Si<sub>3</sub>N<sub>4</sub> with an overlayer of SiO<sub>2</sub>, N atom (bonded to 3 Si at 1.68 to 1.86 Å; 2.9 Å from the defect's centre; 6.3 Å into the amorphous Si3N4 from the other interface) at an N vacancy (charge -3; 6.2 Å into the amorphous Si3N4 from the interface) in a stack / HSE06 ΔSCF (remark: atoms' shifts narrowly missed their lab check; one small model of the interface; not converged with the cell's size) / E<sub>B</sub> − ⟨E<sub>B</sub>⟩ for N 1s (average taken inside the amorphous Si<sub>3</sub>N<sub>4</sub> without the defect): -2.34 eV
isolated Mo adatom at a close-packed step edge of Ta(110) / transition-state theory on r²SCAN+rVV10 with PBEsol's prefactor (remark: this method missed its lab check on barriers; the program warned about an electronic state; the slab's magnetism may be an artefact; the prefactor is assumed, and may be tenfold off) / Γ<sub>ex</sub> per path for step descent at 25 °C: 5.1e+06 s⁻¹ / Γ<sub>ex</sub> per path for step descent at 100 °C: 7e+07 s⁻¹ / Γ<sub>ex</sub> per path for step descent at 250 °C: 1.4e+09 s⁻¹ / Γ<sub>ex</sub> per path for step descent at 400 °C: 7.2e+09 s⁻¹